Calculated properties

| crystal | system | theory | result |
|---|---|---|---|
| first transition state in the aqueous cleavage of the Ge-N bond of Ge(OH)3-NHGe(OH)3 (a cluster model of the oxidised surface of a nitride of Ge) by HF | 3 further explicit waters, etchant at 1 mol/L, associative path; at this point: Ge-F forms and H transfer | ωB97M-V/SMD//B3LYP-D4 | Ge-N WBO (bond to leaving group) 0.82; q_IAO(central Ge) 1.71 e; leaving N atom charge (IAO) -1.09 e; Wiberg index of the developing Ge···F bond 0.13 |
| first intermediate in the aqueous cleavage of the Ge-N bond of Ge(OH)3-NHGeH3 (a cluster model of germanium oxynitride) by F⁻ | 3 further explicit waters, etchant at 1 mol/L, associative path; at this point: adduct | ωB97M-V/SMD//B3LYP-D4 | Ge-N WBO (bond to leaving group) 0.78; q_IAO(central Ge) 1.69 e; leaving N atom charge (IAO) -1.05 e; Wiberg index of the Ge–F bond just formed 0.38 |